* TiPdPb in F-43m, neutral Pb-on-Pd antisite, 24-atom cell, from the pure elements: DFT-PBEsol (remark: doubtful) E_f 4.30 eV